DFT results

| compound | space group | functional | shear modulus G [GPa] | Young's modulus [GPa] |
|---|---|---|---|---|
| Hf2CBi | P63/mmc | DFT (r2SCAN) | 56 | 147 |
| Zn2Co3O8 | P63mc | DFT (r2SCAN) | 69 | 184 |
| HfTi3N | Pmn21 | DFT (r2SCAN) | 62 | 163 |
| AuIn | Pnma | DFT (r2SCAN) | 20 | 55 |
| ZrGeO4 | I41/amd | DFT (r2SCAN) | 89 | 235 |
| Ba2TiO4 | I4/mmm | DFT (r2SCAN) | 58 | 148 |
| NaGaP | C2/m | r2SCAN+rVV10 | 33 | 81 |
| Sr2RhZn | R3m | r2SCAN+rVV10 | 11 | 28 |
| NbIrGe | Pnma | DFT (r2SCAN) | 103 | 270 |
| Sr5Ga2Bi | I4/mcm | r2SCAN+rVV10 | 19 | 47 |
| SrAuGa | Pnma | r2SCAN+rVV10 | 24 | 64 |
| Li8NiTa7O24 | P1 | DFT (r2SCAN) | 67 | 158 |
| LaIr2Ga3 | P6/mmm | DFT (r2SCAN) | 47 | 128 |
| Tb2Te3 | Fddd | r2SCAN+rVV10 | 24 | 58 |
| Hf3ZrBN3 | Pm-3m | DFT (r2SCAN) | 175 | 425 |
| Ag16CuIn15Te24Se8 | P1 | r2SCAN+rVV10 | 11 | 31 |